MACE-MPA-0 (machine-learned potential) predicts that Ru4Ni5 intermetallic (I4/mmm) (cell parameters taken from Fe4Ni5) has a bulk modulus of 404 GPa.
HSE gives Co3PdPt2 (Amm2) (spins alternating (110) planes) a calculated band gap of 0.00 eV.
GGA-PBEsol gives Zr5Ti3Co2Ag6 intermetallic (I4mm) (under 2.5 GPa) a change in volume of -1.940 %.
MACE-MPA-0 (machine-learned potential) predicts that CrNi6Al intermetallic (P4/mmm) has a bulk modulus of 184 GPa.
r²SCAN gives Ni4InSn2Sb (I4/mmm) a volume of 17.7 Å³ per atom.
GGA-PBEsol predicts that RePd5Sn (P4/mmm) has a volume of 16.3 Å³ per atom.
r²SCAN gives RhPt5Al4 (P4/mmm) a volume of 14.4 Å³ per atom.
BLYP+D3(BJ) predicts that cubic SrSnO3 (Pm-3m) (+3% biaxial strain in the (111) plane, other dimensions held) has an energy relative to the unstrained cell of 23.69 meV/atom and a mean in-plane stress, positive in tension of 8.348 GPa.